DFT results

crystal; symmetry; functional; radial distance R of the 4 nearest Te atoms from Zn [angstrom]; Zn–Te bond-stretching stiffness for each of the 4 Te atoms closest to Zn [eV/Å²]
zinc telluride; F-43m, No. 216; HSE06; 2.66; 3.4